Computed values

[PBE0@PBE] orthorhombic SiSe2 (Ibam), neutral Si vacancy, under +1.5% of biaxial strain in the (100) plane, 36-atom cell: theoretical widest gap near the Fermi level = 2.804 eV, theoretical gap between filled and empty levels = 2.804 eV; vs measured: undoped SiSe2 (phase not stated): band gap = 2.4 eV
[PBEsol] HfReSi (10-10) surface (P-62m, No. 189), 12.0 Å thin film: density of states within about 0.2 eV of the Fermi level = 0.492 states/eV per atom
[r²SCAN] AlCo (P4/mmm, No. 123): theoretical band gap = 0.00 eV; vs measured: AlCo (Pm-3m): band gap = 0 eV (metallic, no gap)
[PBEsol] CuNi (11-20) surface (P-6m2, No. 187), 8.6 Å thin film (remark: doubtful): spin polarisation near the Fermi level = -52.23 %
[PBE] CoNiSi4 (R-3m): lattice constant a = 3.805 Å, lattice constant c = 37.40 Å
[rev-vdW-DF2] PtSe4Ta (P-3m1, No. 164), neutral native Ta interstitial, 24-atom simulation cell: largest shift of a host atom = 0.408 Å
[optB88-vdW] CdO (F-43m), (110) surface, 9.1 Å film: electron affinity = 5.37 eV
[PBEsol] Hf3O16Si2Zr3 (F222, No. 22): formation energy = -3.41 eV per atom